Computed values

Ta4C3P in R-3m, at the lattice parameters of Zr4C3P / r2SCAN / average distance from each atom to its closest neighbor: 2.364 Å / d_avg (Ta site to first-shell neighbours): 2.334 Å
Ta2RuPt in Cmmm, at the lattice parameters of V2RuPt / r2SCAN / average distance from each atom to its closest neighbor: 2.607 Å / average nearest-neighbor distance at the 12-coordinate Ta site: 2.700 Å
Pt2Ni3Al5 in P2/m, +2.4% uniaxial strain along [001], other dimensions held / r2SCAN / average distance from each atom to its closest neighbor: 2.534 Å / shortest bond length from Pt to its first coordination sphere: 2.586 Å / maximum first-shell bond length around platinum: 3.059 Å
Y5C in R-3m, +2.4% uniaxial strain along [1-100], other dimensions held / r2SCAN / average distance from each atom to its closest neighbor: 3.042 Å / shortest bond length from C to its first coordination sphere: 2.487 Å / maximum first-shell bond length around carbon: 2.515 Å
CrCo3Sb4 in P-3m1, UUD spin structure / PBEsol / average distance from each atom to its closest neighbor: 2.557 Å
Ca3CoO in Pm-3m, spins up-up-down / PBEsol / average distance from each atom to its closest neighbor: 2.531 Å
Cd3SnSi2O8 in C2/m, on the lattice of Mg3SnSi2O8 / HSE06 / average distance from each atom to its closest neighbor: 1.777 Å / d_avg (Cd site to first-shell neighbours): 2.205 Å
Ta4FeIr3 in I4/mmm, at the lattice parameters of Hf4FeIr3 / PBEsol / average distance from each atom to its closest neighbor: 2.666 Å / average nearest-neighbor distance at the 14-coordinate Ta site: 2.980 Å
Zr8Pt in I4/mmm, at the lattice parameters of Ta8Pt / r2SCAN / average distance from each atom to its closest neighbor: 2.817 Å / d_avg (Zr site to first-shell neighbours): 2.970 Å
BaSrRhGe in R3m, -3% (0001) biaxial strain, out-of-plane dimension fixed / r2SCAN / average distance from each atom to its closest neighbor: 2.844 Å / shortest bond length from Ge to its first coordination sphere: 2.434 Å / maximum first-shell bond length around germanium: 2.434 Å
Ag2CuAu3 in P3m1, at the lattice parameters of Ag2CuIn3 / r2SCAN / average distance from each atom to its closest neighbor: 2.858 Å / d_avg (Au site to first-shell neighbours): 3.062 Å
HfTiO4 (hafnium titanate) in Pm, at the lattice parameters of HfZrO4 / PBEsol / average distance from each atom to its closest neighbor: 2.003 Å / average nearest-neighbor distance at the 7-coordinate Ti site: 2.132 Å
TaW4MoN6 in P-6m2, +3% (11-20) biaxial strain, out-of-plane dimension fixed / r2SCAN / average distance from each atom to its closest neighbor: 2.185 Å / shortest bond length from Ta to its first coordination sphere: 2.259 Å / maximum first-shell bond length around tantalum: 2.281 Å
Nb3GeN in Cmcm, at the lattice parameters of V3GeN / PBEsol / average distance from each atom to its closest neighbor: 2.113 Å / average nearest-neighbor distance at the 2-coordinate Nb site: 2.037 Å
V4TiC5 in R-3m, +2% (0001) biaxial strain, out-of-plane dimension fixed / r2SCAN / average distance from each atom to its closest neighbor: 2.106 Å / shortest bond length from C to its first coordination sphere: 2.083 Å / maximum first-shell bond length around carbon: 2.156 Å
C16H10HgN4S4 in C2, -2.4% (001) biaxial strain, out-of-plane dimension fixed / HSE06+D3 / average distance from each atom to its closest neighbor: 1.257 Å / shortest bond length from S to its first coordination sphere: 1.631 Å / maximum first-shell bond length around sulfur: 1.720 Å
ScOI in C2/m, -3% biaxial strain in the (100) plane, other dimensions held / HSE06+D3 / average distance from each atom to its closest neighbor: 2.378 Å / shortest bond length from I to its first coordination sphere: 2.871 Å / maximum first-shell bond length around iodine: 4.268 Å
PbAs2O6 in P-31m, at the lattice parameters of PbV2O6 / HSE06 / average distance from each atom to its closest neighbor: 1.923 Å / average nearest-neighbor distance at the 6-coordinate As site: 1.846 Å
Ti2MnIr2PdIn2 in P-4m2, at the lattice parameters of Ti2MnIr2PdAl2 / r2SCAN / average distance from each atom to its closest neighbor: 2.599 Å / average nearest-neighbor distance at the 14-coordinate In site: 2.798 Å
MnTaNb in P3m1, at the lattice parameters of TiTaNb / PBEsol / average distance from each atom to its closest neighbor: 2.791 Å / average nearest-neighbor distance at the 14-coordinate Mn site: 3.010 Å
CuTi2Sb3 in P-4m2, sheared by +1.8% between the [100] and [001] axes / r2SCAN / average distance from each atom to its closest neighbor: 2.778 Å / shortest bond length from Sb to its first coordination sphere: 2.676 Å / maximum first-shell bond length around antimony: 2.996 Å
Rb2MoOCl5 in I4mm, at the lattice parameters of Cs2MoOCl5 / HSE06 / average distance from each atom to its closest neighbor: 2.537 Å / average nearest-neighbor distance at the 12-coordinate Rb site: 3.712 Å
antifluorite dimagnesium carbide, +2% strain along the [111] axis, no transverse cell relaxation / HSE06 / average distance from each atom to its closest neighbor: 2.348 Å / shortest bond length from C to its first coordination sphere: 2.348 Å / maximum first-shell bond length around carbon: 2.393 Å
Y2Ga2Ge2N in I4/mmm, on the lattice of Y2Sc2Ge2N / r2SCAN / average distance from each atom to its closest neighbor: 2.426 Å / average nearest-neighbor distance at the 2-coordinate Ga site: 2.152 Å